Computed values

Zr2CO (I4_1/amd)
functional: anisotropic Eliashberg theory in r2SCAN
superconducting temperature by anisotropic Eliashberg theory in r2SCAN: 7.4 K